compound & symmetry & system & method & remark & result \\
\hline
pre-reaction complex for the gas-phase abstraction reaction ZrCl$_4$ + SiCl$_3$ → ZrCl$_3$ + SiCl$_4$ & - & doublet & PW6B95-D3(BJ)//ωB97X-D3(BJ) & not checked against measurements & enthalpy change from the free reactants at 298 K -26.9 kJ mol⁻¹ \\
(2×2) phase of fcc-site O on Ir(111) at 1/4 ML coverage & - & C atom (in CHO; bonded to H and O, and to O of the surface) of reacted HCHO (split into CHO (on Ir and O) and H (on Ir)), coverage 0.98 per nm² & r²SCAN ΔSCF on r²SCAN+rVV10 geometries & other products may be lower & C 1s core-level binding energy (CLBE, Fermi-level reference, aligned to one measured peak) 286.99 eV \\
single hydrogen atom on a suspended single-layer 1H-WS$_2$ membrane with one sulfur atom missing from its upper side & - & - & rev-vdW-DF2 on r²SCAN+rVV10 geometries & r2SCAN+rVV10 missed the one such barrier measured; partly strain, at r2SCAN+rVV10's lattice constant & barrier to pass through the sheet from where it lands (from above) 2.23 eV; barrier to pass through the sheet from where it lands (from below) 0.68 eV; transition-state energy E$_{TS}$ for penetration (isolated-atom reference) -0.26 eV; energy relative to ½ H2 (at the transition state for passing through) 2.17 eV \\
the reaction MoCpCl2* → MoCpCl* + Cl* on Mo(110) & - & - & rev-vdW-DF2 & this method missed its lab check; the saddle has no imaginary mode on a rigid slab; the saddle is mainly another motion than the bond's breaking & reaction barrier measured from the adsorbed reactant 0.20 eV \\
monoclinic ZrO2 & P21/c & Co on Zr's site, net spin 4 μB at charge -1 and 3 μB at charge -2 & DD-r²SCAN + one-dimensional multiphonon theory with HSE06 coupling & the host also self-traps holes; from an extrapolated curve; other routes probably dominate; depends on where the coupling is taken; such values missed their lab check badly, and real capture can be far faster & direct multiphonon hole capture cross-section at room temperature, charge state -2 1.2e-18 cm² \\
isolated neutral Kr–Bi diatomic system & - & lowest electronic state found, spin-unrestricted & scalar-relativistic r²SCAN & - & difference between the numbers of majority- and minority-spin electrons at 2.4 Å 1; difference between the numbers of majority- and minority-spin electrons at 2.6 Å 3; difference between the numbers of majority- and minority-spin electrons at 2.8 Å 3; difference between the numbers of majority- and minority-spin electrons at 3 Å 3; difference between the numbers of majority- and minority-spin electrons at 3.25 Å 3; difference between the numbers of majority- and minority-spin electrons at 3.5 Å 3 \\
amorphous Ga$_2$O$_3$ & - & Ga atom (neighbours O at 1.84, 1.84 and 1.85 Å; nearest metal Ga at 3.03 Å; 1.67 Å from the defect) with the most spin in its sphere at an O vacancy (charge +1; the missing O was bonded to 3 Ga; nearest metals Ga at 1.7 Å, Ga at 1.9 Å, Ga at 2.1 Å, Ga at 3.0 Å and Ga at 3.5 Å) & LAK on r²SCAN geometries & a learned potential made the glass; this form is never the stable one in HSE06 & s-channel spin population in the atom's projector augmented-wave sphere 0.088 electrons; p-orbital spin population in the atom's PAW sphere 0.092 electrons; spin-up minus spin-down d occupation in the atom's PAW sphere 0.009 electrons \\
otherwise H-covered Si(001)-2×1 & - & band of the twist of SiH2 bonded to C and Cl (one mode per cell) at the reacting site after the step SiH2Cl2(g) → SiH2Cl* + Cl* (at the two atoms of one dimer (bare Si and bare C)), 2.4 nm² cell & rev-vdW-DF2 & the product may have lower forms & harmonic vibrational frequency 734 cm^-1 \\
activated complex in the gas-phase addition reaction between VOCl$_3$ and H$_2$ that gives VH(OH)Cl$_3$ & - & singlet path & ωB97X-D3(BJ) & - & imaginary frequency magnitude 1635 cm^-1; bond length d_V–H of the additional bond between the two reacting species 1.75 Å; V–H Mayer BO (additional inter-reactant bond) 0.25; Hirshfeld charge of the first reactant fragment -0.14 e \\
CH$_3$CH(CH$_3$)NH$_2$* dissociation to CH$_3$C(CH$_3$)NH$_2$* + H* at the (111) surface of rhodium & - & - & rev-vdW-DF2 & - & r(C···H) of the scissile bond in the transition structure 1.47 Å; absolute value of the transition-state imaginary frequency, frozen slab 797 cm^-1; q$_{Bader}$(ads) at the TS 0.18 e; zero-point vibrational energy correction to the forward reaction barrier -0.16 eV \\
clean GaN(000$\bar{1}$)-(2×2) surface with Ga adatoms & - & reaction CH4(g) → CH3* + H* (dissociative adsorption; CH3 goes to the Ga adatom and H to the N rest atom) at an adatom and the nearest rest atom (bare Ga and bare N), 1.05 nm² cell & r²SCAN+rVV10 & - & new C-Ga bond length in the product 1.94 Å; new H-N bond length in the product 1.02 Å \\
gaseous [(MgBr2)2]⁺ & - & doublet, cation of: magnesium dibromide dimer & ωB97X-D3(BJ) & - & Hirshfeld (stockholder) charge of each Mg atom 0.64 e; minimum Hirshfeld charge on a single Br atom -0.13 e; maximum Hirshfeld atomic charge q$_{max}$(Br) -0.01 e; Hirshfeld spin population on each Mg atom 0.02; minimum Hirshfeld atomic spin population ρ$_s$(Br) 0.00; maximum Hirshfeld N$_α$ − N$_β$ on one Br atom 0.49 \\
alpha-quartz SiO$_2$ & - & pair made of a silicon monovacancy and zirconium substituting for silicon ($\mathrm{V_{Si}}$–$\mathrm{Zr_{Si}}$), charge -1, spin 1/2, about C1 symmetry, nucleus: Zr with 6 O at 1.96 to 2.42 Å, part of the defect, 2.42 Å from the atom with the most spin & HSE06 & the isotropic part is numerically unsure by about 3 MHz; the isotropic part lacks core polarization & a$_{iso}$(⁹¹Zr) 3.72 MHz \\
amorphous indium-gallium oxide (2:1 In:Ga) & - & In atom (bonded to 5 O; 3.28 Å from the defect) at interstitial H (charge -1; as a hydroxyl; nearest metals Ga at 2.4 Å, In at 2.7 Å, In at 2.8 Å, In at 2.8 Å and In at 3.2 Å) & HSE06 on r²SCAN geometries & such values missed their lab check, which had only other elements; a learned potential made the glass; it may ionize in a larger cell; metals trap two of the electrons, and in HSE06 such forms are almost never as stable as charge +1 & ¹¹⁵In nuclear quadrupole coupling constant (C_Q) 272 MHz \\
amorphous InGaZnO$_4$ & - & Zn atom (bonded to 6 O; to 4 O without the defect; 2.45 Å from the defect) at interstitial H (charge +1; as a hydroxyl; nearest metals Zn at 2.5 Å, Zn at 2.5 Å, In at 2.6 Å, In at 2.8 Å and In at 3.1 Å) & LAK on r²SCAN geometries & such values missed their lab check; a learned potential made the glass; includes a lasting rearrangement of the glass & ⁶⁷Zn quadrupole coupling C_Q (eQV_zz/h) -21.3 MHz \\
TiCl$_4$ on the chlorinated rutile TiO$_2$(110) surface carrying 2.6 terminal and 2.6 bridging Cl atoms per nm² & - & coverage 0.87 per nm², intact & r²SCAN+rVV10 & - & shortest adsorbate–surface Ti–Cl distance 2.58 Å; shortest adsorbate–surface Cl–Ti distance 2.55 Å; largest Δd(Ti-Cl) on adsorption 0.210 Å \\
the (21-32) twin boundary in WC-type WC & - & - & r2SCAN & not checked against measurements & Griffith work of fracture to the crystal's plain, relaxed surfaces 5.05 J m-2; W$_{sep}$ (perfect crystal, cleaved on the boundary planes) 8.73 J m-2 \\
m-HfO$_2$ & - & tantalum interstitial ($\mathrm{Ta_{i}}$), charge 0, spin 1/2, about C1 symmetry, nucleus: Ta with 6 O at 2.07 to 2.35 Å and 3 Hf at 2.60 to 2.83 Å, part of the defect and with the most spin & PBEsol on HSE06 geometries & transition-metal guests' couplings missed their lab check; much of the isotropic part may be the PAW potential's error; the PAW potential made test molecules' isotropic parts too large; the orbital term is left out, and may be large; the isotropic part lacks core polarization & A$_{iso}$(¹⁸¹Ta) 166 MHz \\
pristine W(110) & - & full inhibitor layer of (dimethylamino)dimethyl(octyl)silane (bound by SiMe2(nOct)(NMe2) → SiC11H26N* + CH3*), 1.48 nm² cell, 1.3 molecules per nm² & r²SCAN+rVV10 & this method missed its lab check on layers' densities and losses; this form may be reached only by further steps & reaction energy per molecule, averaged over the layer -3.25 eV; re-adsorption reaction energy of the least strongly bound molecule -2.86 eV \\
Mo_Ta in a-Cu$_{50}$Ta$_{50}$ & - & mean over sites & RPBE on r²SCAN geometries & the same calculation in r2SCAN missed its lab check; a learned potential made the glass; some hops don't start from their lowest state; only 2 sites gave a value; sites were chosen for an easy hop of the host's atom & relative activation energy for vacancy hopping vs Ta (barrier difference less binding) 0.53 eV \\
the gas-phase dissociation AlH(CF3)⁻ → AlH⁻ + CF3 & - & - & ωB97M-V//ωB97X-D3(BJ) & not checked against measurements & dissociation energy at 0 K 3.67 eV \\
amorphous In-Ga-Zn-O (In:Ga:Zn = 3:2:1) & - & Ga atom (bonded to 6 O at 1.92 to 2.17 Å), defect-free, quenched sample 2 & r2SCAN & such values missed their lab check; a learned potential made the glass & ⁷¹Ga quadrupolar coupling constant C_Q -6.8 MHz; asymmetry parameter η of the electric field gradient tensor 0.89 \\
the reaction CH3NH2* → CH2NH2* + H* on Si-terminated HfSi(210) (axes b < c < a) & - & - & optB88-vdW//rev-vdW-DF2 & not checked against measurements & reaction energy with each species adsorbed separately 0.77 eV \\
perovskite BaTiO$_3$ with 1 Ti replaced by Y and 1 O by F in a supercell of 8 formula units & - & lowest arrangement found, stress-free, space group P1, pseudocubic axes a ≤ b ≤ c & PBEsol & not checked against measurements & cell length a 4.035 Å; length of lattice vector b 4.054 Å; lattice parameter c 4.063 Å; V$_f$.u. 66.45 Å3; mean bridging-anion bond angle between neighbouring octahedra 171.7 °; maximum lattice angle deviation from 90° 0.2 ° \\